Calculated properties

With r2SCAN, for the best-conducting or the mean polarisation, we obtain for intermetallic DyTh3Pd12 [P-3m1] (remark: above a zero of ε1 at 0.76 eV that is too damped to count) a lowest plasmon energy ħω_p (highest-conductivity or averaged polarization) of 10.78 eV.